Task: estimate the GGA-PBEsol result for the band of the rock of CH3 bonded to C (mixed with the rock of CH2 bonded to C and O; the highest in wavenumber of 3 such; one mode per cell) at the reacting site after the step O-H* + SiMe3(OEt) → O-SiMe2(OEt)* + CH4 on α-cristobalite SiO<sub>2</sub>(101) surface with 4.9 single silanol groups per nm² (computational cell 1.6 nm² in area) (remark: not checked against measurements; the product may have lower forms).
Answer: infrared intensity (per cell, field normal to the surface) 0.0 km/mol